DFT results

## Th diffusion along the Σ3(112)[1-10] symmetric tilt GB in fcc Ir
DFT (r2SCAN) results
remark: this method missed its lab check
energy of the substitutional Th above the most stable state of Th there: 0.31 eV
energy of the pair of substitutional Th and a vacancy on Ir sites above the most stable state of Th there: 0.00 eV